First-principles data

Q: What does DFT-r2SCAN give for LaAu₂AgAl₂ (space group P-3m1, no. 164)?
A: The electronic density of states near the Fermi level (within about 0.2 eV) is 0.465 states/eV per atom, the ħω_p (directional average) is 5.135 eV, the basal-plane Drude plasma energy ħω_p is 5.857 eV, the intraband plasma energy for polarisation parallel to the c axis is 3.240 eV, the direction-averaged resistivity scaling figure of merit (ρ_0λ) is 13.50 10⁻¹⁶ Ω m² and the ρ_0λ within the basal plane is 10.67 10⁻¹⁶ Ω m².

Q: What does WC give for NbCoPtSi₂ (space group I-4m2, no. 119)?
A: The electronic density of states near the Fermi level (within about 0.2 eV) is 0.788 states/eV per atom.

Q: What does WC give for TaNb3VN5 (space group P3m1)?
A: The electronic density of states near the Fermi level (within about 0.2 eV) is 0.124 states/eV per atom.

In experiments on MnRh (tetragonal CuAu (L1_0) type, P4/mmm), the ordered moment is 2.3 μB (for Mn, 77 K, neutron diffraction).
Task: estimate the vdW-DF-cx+SOC result for MnRh (space group Pm-3m, no. 221).
Answer: electronic density of states near the Fermi level (within about 0.2 eV) 0.813 states/eV per atom, largest local magnetic moment (spin contribution) 3.418 μB and maximum absolute site-resolved orbital moment m_orb 0.026 μB

Q: What does optB88-vdW give for Ni₂PtCo (space group P4/mmm, no. 123)?
A: The electronic density of states near the Fermi level (within about 0.2 eV) is 1.472 states/eV per atom, the Fermi-surface average of v_F is 2.534 10⁵ m/s, the spin polarization around the Fermi energy is -71.78 % and the largest local magnetic moment (spin contribution) is 1.799 μB.

Q: What does DFT (LDA) give for Ta₄Nb₃ (space group P6/mmm, no. 191) (-2.4% (0001) biaxial strain)?
A: The electronic density of states near the Fermi level (within about 0.2 eV) is 0.859 states/eV per atom.

Q: What does WC give for Pd₂AuAl₃ (space group P4/mmm, no. 123) (using the Pd₂NiAl₃ cell parameters)?
A: The electronic density of states near the Fermi level (within about 0.2 eV) is 0.237 states/eV per atom.

Q: What does DFT-HSE06 give for Rb₂NaCaF₆ (space group Fm-3m, no. 225) (pressurized to 12 GPa) (remark: doubtful: a missing or small moment may come from starting with too little spin, or none)?
A: The electronic density of states near the Fermi level (within about 0.2 eV) is 1.270 states/eV per atom.

Task: estimate the DFT-PBEsol result for VPd₇ (space group I4/mmm, no. 139).
Answer: electronic density of states near the Fermi level (within about 0.2 eV) 1.028 states/eV per atom, G_H 79.90 GPa, polycrystalline Young's modulus (Hill) 212.8 GPa, C11 275.0 GPa, C12 178.4 GPa and C13 178.9 GPa

Q: What does HSE03 give for Pb₃Te₄ (space group R-3m, no. 166)?
A: The electronic density of states near the Fermi level (within about 0.2 eV) is 0.517 states/eV per atom.

Task: estimate the DFT-r2SCAN result for beta-Sn (space group I41/amd) (+1.6% biaxial strain in the (100) plane).
Answer: electronic density of states near the Fermi level (within about 0.2 eV) 0.450 states/eV per atom, Fermi-surface average of v_F 12.97 10⁵ m/s, strain energy per atom 3.245 meV/atom and mean in-plane normal stress in the tension-positive convention 1.032 GPa

Task: estimate the DFT-r2SCAN result for CoNiCuSn₂ (space group P3m1, no. 156) (-2% (11-20) biaxial strain).
Answer: electronic density of states near the Fermi level (within about 0.2 eV) 0.534 states/eV per atom, strain energy per atom 9.927 meV/atom and mean in-plane normal stress in the tension-positive convention -5.326 GPa

Task: estimate the DFT-PBEsol result for CaZrBi2 (space group R-3m).
Answer: electronic density of states near the Fermi level (within about 0.2 eV) 0.280 states/eV per atom, Fermi-surface average of v_F 5.750 10⁵ m/s, G_H 26.18 GPa, polycrystalline Young's modulus (Hill) 67.61 GPa, C11 86.61 GPa and C12 29.62 GPa

Q: What does optB88-vdW give for CaRuSi2 (space group P4/mmm)?
A: The electronic density of states near the Fermi level (within about 0.2 eV) is 0.795 states/eV per atom and the Fermi-surface average of v_F is 2.796 10⁵ m/s.

Task: estimate the DFT-PBEsol result for Y₂SnN (space group R-3m, no. 166).
Answer: electronic density of states near the Fermi level (within about 0.2 eV) 0.276 states/eV per atom, Fermi-surface average of v_F 6.226 10⁵ m/s, G_H 60.34 GPa, polycrystalline Young's modulus (Hill) 150.7 GPa, C11 184.9 GPa and C12 49.97 GPa

Task: estimate the DFT-PBEsol result for Ru₃Zn (space group P-6m2, no. 187) (+2% (10-10) biaxial strain).
Answer: electronic density of states near the Fermi level (within about 0.2 eV) 0.601 states/eV per atom, Fermi-surface average of v_F 4.856 10⁵ m/s, strain energy per atom 16.95 meV/atom and mean in-plane normal stress in the tension-positive convention 9.709 GPa

Q: What does vdW-DF3-opt1 give for K₃ZnF₆ (space group P-1, no. 2)?
A: The electronic density of states near the Fermi level (within about 0.2 eV) is 0.987 states/eV per atom.

Q: What does PBEsol+SOC give for LaMg₆In₂ (space group P4/mmm, no. 123) (using the SrMg₆In₂ cell parameters)?
A: The electronic density of states near the Fermi level (within about 0.2 eV) is 0.462 states/eV per atom.

Task: estimate the vdW-DF3-opt1 result for HfIrPtAu (space group Pmmm, no. 47).
Answer: electronic density of states near the Fermi level (within about 0.2 eV) 0.111 states/eV per atom

Q: What does DFT-PBEsol give for YPt₂Cu (space group I4/mmm, no. 139)?
A: The electronic density of states near the Fermi level (within about 0.2 eV) is 0.321 states/eV per atom, the Fermi-surface average of v_F is 6.530 10⁵ m/s, the G_H is 54.77 GPa, the polycrystalline Young's modulus (Hill) is 147.5 GPa, the C11 is 199.1 GPa and the C12 is 139.1 GPa.

Q: What does DFT (LDA) give for Zr3Ga (space group Pm-3n) (on the lattice of Ti3Ga)?
A: The electronic density of states near the Fermi level (within about 0.2 eV) is 0.900 states/eV per atom.

Task: estimate the AM05 result for Au4GaAl3 (space group P4/mmm) (on the lattice of Rh4GaAl3).
Answer: electronic density of states near the Fermi level (within about 0.2 eV) 0.294 states/eV per atom

Task: estimate the DFT (LDA) result for ScIn₃ (space group I4/mmm, no. 139).
Answer: electronic density of states near the Fermi level (within about 0.2 eV) 0.551 states/eV per atom and Fermi-surface average of v_F 6.663 10⁵ m/s

Task: estimate the DFT-r2SCAN result for Ga₃SbNAs₃ (space group Pmm2, no. 25).
Answer: electronic density of states near the Fermi level (within about 0.2 eV) 0.395 states/eV per atom